DFT results

With PBEsol with a finer k-mesh on r2SCAN+rVV10 geometries, we obtain for (0001)-oriented wurtzite Al<sub>0.67</sub>Sc<sub>0.33</sub>N between short-circuited rhodium-terminated RhAl(001) electrodes (8-cation-plane alloy film, zigzag-chain minority-cation order, CsCl-type RhAl strained to match, abrupt contacts, single-domain state) (remark: the same calculation in HSE06 missed its lab check; the electrode is strained by up to 5.3%) an electron barrier (interface that the polarization points away from) of 1.54 eV, an electron barrier (interface that the polarization points toward) of 0.70 eV, a hole barrier (interface that the polarization points away from) of 1.02 eV and a hole barrier (interface that the polarization points toward) of 1.86 eV.
With r2SCAN+rVV10 with spin–orbit coupling, we obtain for oxygen adatom on free-standing single-layer 1T-SnSe<sub>2</sub> (remark: the same atoms are lower as another defect; one charge is never the lowest in HSE06 (negative U); such values missed their lab check) a transition level above valence band (+2/+1) of -0.37 eV, a transition level below conduction band (+2/+1) of 1.45 eV, a transition level relative to the vacuum level (+2/+1) of -6.66 eV, a transition level above valence band (+1/0) of -0.19 eV, a transition level below conduction band (+1/0) of 1.27 eV and a transition level relative to the vacuum level (+1/0) of -6.49 eV.
With r2SCAN+rVV10, we obtain for BH<sub>3</sub> on H-terminated Si(111), all top-layer Si dangling bonds capped by H (undissociated, 0.87 molecules/nm²) (remark: not checked against measurements; counts from the monomer, though the vapour can be largely dimers) an adsorption energy (negative if bound) of -0.83 eV.
With transition-state theory on optB88-vdW//r2SCAN+rVV10, we obtain for MoO2Cl2 adsorbed on a full inhibitor layer of ethanol (bound by EtOH → C2H5O* + H*; 5.1 per nm²) on bare TiSi<sub>2</sub> (C54) (001) (supercell area 1.57 nm², p<sub>gas</sub> = 10 Pa) (remark: not checked against measurements; it binds more strongly between the inhibitors; rates may be too high at low temperature; the slab has a lower form; with estimated vibrations) a log10 of the equilibrium fractional coverage by the intact molecule, ignoring reactions (400 °C) of -8.3.
With DFT-r2SCAN, we obtain for a primary knock-on oxygen atom in SiO<sub>2</sub> (α-quartz structure, PKA coordinated by 2 Si, 180-atom supercell, T = 0 K, recoil direction ~3° from [000-1] and 45° from the direction to a bonded neighbor, impact parameter 1.2 Å to the Si atom 1.1 Å ahead, single trajectory at a PKA energy of 20.6 eV) (remark: not checked against measurements) a potential energy over the perfect crystal's (at the trajectory's highest frame) of 16.55 eV.
Calculations on the Ta<sub>Hf</sub> defect in m-HfO<sub>2</sub> (charge 0, spin 1/2, about C1 symmetry, nucleus: Hf with 7 O at 2.04 to 2.26 Å, 3.29 Å from the atom with the most spin) with DFT-HSE06 (remark: hardly checked against measurements for such a metal; the isotropic part lacks core polarization) yield an isotropic ¹⁷⁷Hf hyperfine coupling a of 7.05 MHz and an axial ¹⁷⁷Hf hyperfine coupling b (A∥ = a + 2b) of 0.26 MHz.
With DFT-HSE06, we obtain for interstitial Ni in 2H-WSe2 in P63/mmc (with the pure elements as reservoirs) (remark: a lower state may be missing; a hybrid suits this metal reservoir poorly; not checked against measurements) a formation energy with Fermi level in mid gap of 1.11 eV, a most stable charge with Fermi level in mid gap of 0.00 e, a formation energy with Fermi level at valence band top (charge +1) of 0.58 eV and a formation energy with Fermi level at valence band top (charge 0) of 1.11 eV.
Calculations on the reaction HfCp(NMe2)3 → C11H22HfN3* + H* (by C-H scission; HfCp(NMe2)3 = (cyclopentadienyl)tris(dimethylamido)hafnium) at a full inhibitor layer of trimethoxy(propyl)silane (bound by Si(nPr)(OMe)3 → SiC6H15O3* + ½ H2; 1.9 per nm²) on clean Ru(0001) surface (1.57 nm² supercell) with rev-vdW-DF2//r2SCAN+rVV10 (remark: not checked against measurements; an unconfirmed saddle; the inhibitors move aside, over an unknown barrier) yield a transition-state energy (relative to the separated reactants) of 1.24 eV, an activation barrier (from the adsorbed state) of 1.89 eV and a shift of the transition-state energy by the inhibitor (inhibited less uninhibited surface, each at its best site) of 3.57 eV.